{"formula": "CaAgGe2", "case": "(010) film, about 8 Å thick (on the ordered crystal's own axes), with Cd for the outermost Ag", "xc": "HISS", "computed band-gap energy [eV]": 0.00}
{"formula": "Ba2SrRuO5", "sg": "Immm", "xc": "OFR2", "computed band-gap energy [eV]": 0.00}
{"formula": "TeSe₃O₈", "sg": "C2, monoclinic", "xc": "DFT (r2SCAN)", "computed band-gap energy [eV]": 3.21}
{"formula": "CaRh₂Ge₂", "sg": "I4/mmm, tetragonal", "case": "(100)-oriented surface, 4.1 Å film", "xc": "DFT (r2SCAN)", "computed band-gap energy [eV]": 0.00}
{"formula": "Ag₄Al₃", "sg": "C2/m, monoclinic", "case": "(110)-oriented surface, 8.3 Å film", "xc": "hybrid DFT (HSE06)", "computed band-gap energy [eV]": 0.00}
{"formula": "YZrB₄", "sg": "P6/mmm, hexagonal", "case": "(112̄0)-oriented surface, 4.8 Å film", "xc": "DFT (r2SCAN)", "computed band-gap energy [eV]": 0.00}
{"formula": "strontium tungsten oxide (SrWO₄)", "case": "(010) surface slab, about 12 Å thick (on the ordered crystal's own axes), with S for the outermost O", "xc": "HISS", "computed band-gap energy [eV]": 3.28}
{"formula": "Zr₂Sn", "case": "(100) surface slab, about 8 Å thick, with Al for the outermost Sn", "xc": "hybrid DFT (HSE06)", "computed band-gap energy [eV]": 0.00}